Simulation summary

| Formula | Symmetry | Case | Theory | Remark | Result |
|---|---|---|---|---|---|
| BaSrMgAs$_{2}$(100) | #36 | thickness t = 9.0 Å | vdW-DF-cx | - | CBM depth below vacuum 2.29 eV |
| Ta$_{2}$Ni$_{2}$GeSi(010) | #26 | thickness t = 14.1 Å | HSE06 hybrid DFT | - | work function Φ 4.31 eV |
| Hf2Ir2Co2InGa | P-4m2 | Pb substituting for In, 1 in 4 | GAM | doubtful: it includes the strain energy of another functional's geometry | substitution energy E$_{sub}$ 1.33 eV |
| Pd$_{2}$InGa(10$\bar{1}$0) | #194 | thickness t = 10.8 Å | DFT (PBEsol) | - | work function Φ 4.47 eV |